Calculations on the initial uptake of (1-ethyl-1,4-cyclohexadiene)(ethylbenzene)ruthenium after the inhibitor bis(dimethylamino)dimethylsilane (100 Pa; a full layer wherever it stays) on bare Ru(0001) versus methylated amorphous SiO2 (a model of SiOCH), with 2.8 Si-CH3 and 1.4 OH per nm² (precursor at 10 Pa) with transition-state theory on r2SCAN+rVV10 (no better than guessing on published processes) (remark: this method missed its lab check on sticking probabilities; first steps on ideal surfaces, not a film's selectivity; one patch of a glass that a learned potential made; the slab may have a lower form; this approach missed its lab check on selectivity; uptake on Ru(0001) is rough; uptake on SiOCH may be too low) yield a log10 of the uptake rate on Ru(0001) over that on SiOCH (150 °C) of -8.2.